First-principles data

According to r²SCAN, La3Pt4In4 (space group Immm) has a bulk resistivity times mean free path along the axis where the product is largest of 30.9 ×10⁻¹⁶ Ω m².
At the r²SCAN level, V5Mo4Ru (space group P4/mmm) shows a Bader partial charge averaged over V sites of 0.74 e, a Bader partial charge averaged over Mo sites of -0.62 e and a Bader partial charge averaged over Ru sites of -1.20 e.
According to HSE, Co(C4H6N8)(N3)2 (space group #2) has a theoretical minimum direct energy gap of 3.53 eV.
At the r²SCAN+rVV10 shifted to the HSE06 gap level, Rb2NiP2 (space group #63) shows a refractive index at 589 nm for light polarized along a of 2.76, a refractive index n_b at 589 nm of 2.83 and a n_c(589 nm) of 3.50.